DFT results

Compound & Symmetry & Case & Theory & Remark & Result \\
\hline
monoclinic HfO2 & P21/c & Al on Hf's site next to N on O's site, charge +3, spin 1/2, on the O site with 3 Hf at a mean 2.08 Å, about C1 symmetry, nucleus: Al with 4 O at 1.81 to 1.89 Å and 1 N at 1.92 Å, part of the defect, 1.92 Å from the atom with the most spin & PBEsol on HSE06 geometries & - & quadrupole coupling constant CQ(²⁷Al) 10.9 MHz; Voronoi spin population of the atom 0.013 electrons \\
bare Cu(111) surface & - & bis(ethylcyclopentadienyl)ruthenium adsorbed on a full inhibitor layer of pyrrole (bound by pyrrole → C4H4N* + ½ H2; 4.0 per nm²), less one molecule per cell,, 1.48 nm² cell & optB88-vdW//r2SCAN+rVV10 & not checked against measurements & E_ads of the molecule (negative = bound) -1.25 eV \\